Simulation summary

Crystal & Symmetry & System & Theory & Shear modulus [GPa] & E-modulus [GPa] \\
\hline
GdSi$_3$ & Pm$\bar{3}$m & - & r2SCAN meta-GGA & 47 & 119 \\
Li$_3$NbSe$_4$ & P$\bar{4}$3m & - & GGA-PBE & 5.6 & 14 \\
Ru$_5$IrSi$_4$ & P4mm & no spin & GGA-PBE & 124 & 321 \\
CrMoO$_3$F$_3$ & R3 & - & r²SCAN+U & 50 & 99.2 \\
CsP$_2$ON$_3$ & Imma & - & r²SCAN+rVV10 & 75.3 & 181 \\
Na3AlP2 & Ibam & - & r2SCAN meta-GGA & 18 & 45 \\
MnAlF$_5$ & Cmcm & - & r²SCAN+U & 41 & 109 \\
KScO$_2$ & R$\bar{3}$m & - & r²SCAN+rVV10 & 72 & 177 \\
KB$_3$O$_5$ & P1 & no spin & r²SCAN+rVV10 & 29.9 & 79.6 \\
BC$_8$N & R3m & - & GGA-PBE & 481 & 1041 \\
FeCoSi & Pnma & - & r2SCAN meta-GGA & 88 & 231 \\
Tl$_2$Hg$_3$Ge$_2$Te$_8$ & C2 & - & r²SCAN+rVV10 & 7 & 20 \\
Na4OBr2 & I4/mmm & - & GGA-PBE & 14.4 & 36 \\
Ti$_2$V$_3$N$_2$H$_4$ & I4/mmm & - & GGA-PBE & 108 & 276 \\
NaIrB & P6$_3$/mmc & - & r2SCAN meta-GGA & 34 & 90 \\
Na$_3$TaO$_4$ & P2/c & - & r2SCAN meta-GGA & 52.5 & 129 \\
Sc$_7$Os$_2$Te$_2$ & Imm2 & no spin & r2SCAN meta-GGA & 36 & 94.5 \\
TmMg$_3$ & P6$_3$/mmc & - & GGA-PBE & 17 & 44 \\
Li$_2$SnSeS$_2$ & Cmc2$_1$ & - & r2SCAN meta-GGA & 14.7 & 38 \\
KHgSb & P63/mmc & - & r2SCAN meta-GGA & 15 & 37 \\
Cu2GaTe3 & Imm2 & - & r²SCAN+rVV10 & 20 & 55 \\
K2NiF4-type Ba$_2$PbO$_4$ & - & - & r2SCAN meta-GGA & 48 & 123 \\
Gd$_2$LuPt$_2$ & R$\bar{3}$ & - & r2SCAN meta-GGA & 21 & 58 \\
PbBeO3 & R-3c & - & r2SCAN meta-GGA & 71 & 186 \\
YbZnGe & P63/mmc & - & r2SCAN meta-GGA & 41.4 & 101 \\
Gd$_2$O$_2$Se & I4/mmm & - & r2SCAN meta-GGA & 31 & 82 \\
NaGeBr$_3$ & Cmcm & - & r²SCAN+rVV10 & 10 & 28 \\
WMo$_2$B$_2$ & Cmmm & - & r2SCAN meta-GGA & 192.5 & 482 \\
ZrNiP & P6$_3$/mmc & - & r2SCAN meta-GGA & 103 & 261 \\
Sr$_2$Pb & Pnma & - & r²SCAN+rVV10 & 16 & 39 \\
KSrIr$_4$Ge$_4$ & P4/mmm & no spin & r2SCAN meta-GGA & 53 & 122 \\
V$_3$B$_4$ & Immm & - & r2SCAN meta-GGA & 249 & 582 \\